Simulation summary

LDA run on ordered Mg0.5Zn0.5Se in P63mc finished: mean electron mass = 0.13 electron masses
GGA-PBEsol run on Cu3NaO2 in R-3m finished: mean electron mass = 3.25 electron masses
PBEsol+SOC run on CsCl-type rubidium iodide finished: mean electron mass = 0.28 electron masses [experiment: RbI (Fm-3m): electron mass = 0.72 m_e (polaron mass, cyclotron resonance)]
GGA-PBE run on MgZnO2 in P3m1, -1.5% biaxial strain in the (0001) plane finished: mean electron mass = 0.28 electron masses
GGA-PBE run on ordered BaZr0.5Ti0.5O3 in Pmm2 finished: mean electron mass = 0.73 electron masses
r2SCAN+rVV10 run on silicon carbide in P-6m2, uniaxial strain ε = +2% along [1-100] finished: mean electron mass = 0.41 electron masses [experiment: unstrained SiC (alpha, wurtzite, P63mc): electron mass = 0.6 m_e (300 K)]
vdW-DF-cx run on Ga3YN4 in Pc finished: mean electron mass = 0.21 electron masses
GGA-PBE run on TaBi3O7 in P-1 finished: mean electron mass = 1.36 electron masses
PW91 run on TiSiC2 in P63mc, uniaxial strain ε = -4.5% along [1-100] finished: mean electron mass = 0.39 electron masses
revPBE run on Al2TlKF8 in Cmmm, (001) plane strained biaxially by -1% finished: mean electron mass = 0.75 electron masses
GGA-PBE run on MgCdZn2S4 in P3m1, -3% uniaxial strain along [0001] finished: mean electron mass = 0.18 electron masses
GGA-PBEsol run on Ti2N2O in Cmc21, (100) plane strained biaxially by -2% finished: mean electron mass = 0.98 electron masses
GGA-PBEsol run on 2H-tungsten diselenide, (0001) plane strained biaxially by -2% finished: mean electron mass = 0.39 electron masses
PBE+U run on Sn2PbBaO6 in P4/mmm finished: mean electron mass = 0.21 electron masses
GGA-PBEsol run on CaSr2F6 in Immm, at p = 15 GPa finished: mean electron mass = 0.53 electron masses
LDA run on ordered HfS1.5Se0.5 in P3m1 finished: mean electron mass = 0.51 electron masses
GGA-PBE run on InSc2Y3N6 in Pm, +3.6% shear deformation between [100] and [010] finished: mean electron mass = 0.25 electron masses
GGA-PBEsol run on iron disulfide in Pnnm, using the FeSe2 cell parameters finished: mean electron mass = 1.54 electron masses
GGA-PBE run on CuAgBr2 in P3m1 finished: mean electron mass = 0.14 electron masses
GGA-PBEsol run on CuInW2O8 in P2, +2% uniaxial strain along [001] (remark: doubtful) finished: mean electron mass = 2.12 electron masses
GGA-PBEsol run on K2GeAs2 in Ibam, (001) plane strained biaxially by +3% (remark: doubtful) finished: mean electron mass = 1.05 electron masses
r²SCAN run on Ga2B3N3P2 in Cm, using the Al2B3N3P2 cell parameters finished: mean electron mass = 0.41 electron masses
GGA-PBEsol run on lithium phosphide in P6/mmm finished: mean electron mass = 0.38 electron masses
PW91 run on calcium metaniobate in P42/mnm, (001) plane strained biaxially by -2.4% finished: mean electron mass = 1.13 electron masses